formula	symmetry	system	measured	method	remark	result
TaFeP	Pnma	(010) surface, 5.3 Å film	-	LDA	doubtful	work function φ 4.83 eV
CoSb3 skutterudite	-	-	band gap 0.04 eV (skutterudite, single crystal, Shubnikov-de Haas)	GGA-PBEsol	-	calculated largest spacing between adjacent energy levels near the Fermi level 0.221 eV; calculated occupied-unoccupied gap 0.221 eV
RhWO2S2(0 1 0)	#65	slab thickness = 12.0 Å	-	GGA-PBE	-	density of states within about 0.2 eV of the Fermi energy 0.649 states/eV per atom
Hg2ZnS2Se(11-20)	#156	slab thickness = 8.3 Å	-	r²SCAN	-	E_vac − E_CBM 4.55 eV
GaAlAsP(0 1 0)	#8	slab thickness = 11.8 Å	-	GGA-PBE	-	E_vac − E_CBM 4.20 eV
GaAlAs2(1 0 0)	#31	slab thickness = 10.1 Å	-	r²SCAN	-	E_surf 0.80 J/m2
SiGe3O8	C2	-	-	GGA-PBEsol	-	calculated energy gap 3.55 eV
wurtzite AlSb	P63mc	(11-20) surface, 6.5 Å film	-	MACE-MPA-0 (machine-learned potential)	-	E_surf 0.43 J/m2
FeB-type TiSi(1 0 0)	#62	slab thickness = 9.7 Å	-	GGA-PBEsol	-	⟨dNN⟩ 2.441 Å; distance between the top and bottom atomic planes of the slab 8.065 Å; shortest interatomic distance d_min 2.366 Å
SnSi5Ge6	#8	neutral tin antisite on the silicon site (Sn_{Si}) (site 4 of 5), vs. pure elements, 36 atoms/cell	-	optB88-vdW	doubtful: it includes the strain energy of another functional's geometry	formation energy E_f 0.28 eV
WMo3Se4S2Te2	Pm	-	-	LDA	doubtful: it includes the strain energy of another functional's geometry	E_form -0.66 eV per atom
PdGe	-	(001) film, around 10 Å in thickness	-	GGA-PBE	-	lattice constant a 3.583 Å; b-axis lattice constant 5.849 Å; ⟨dNN⟩ 2.518 Å; z_max − z_min of the atomic positions 8.418 Å
olivine-type Mg2SnS4	-	gold on the magnesium site (Au_{Mg}) (site 1 of 2), 1 of 8 replaced	undoped Mg2SnS4 (orthorhombic, Pnma): band gap 2.05 eV (approximate)	HSE06@PBE	doubtful	calculated largest spacing between adjacent energy levels near the Fermi level 0.809 eV
TiTaC2	#166	zirconium on the titanium site (Zr_{Ti}), 1 of 7 replaced	-	GGA-PBEsol	-	substitutional energy 0.35 eV
Ag2IBr	#129	-	-	HSE06@PBE	-	calculated min. direct gap 3.320 eV
Hf2GeSiO8	#82	-	-	HSE06@PBE	-	calculated largest spacing between adjacent energy levels near the Fermi level 6.340 eV; calculated occupied-unoccupied gap 6.340 eV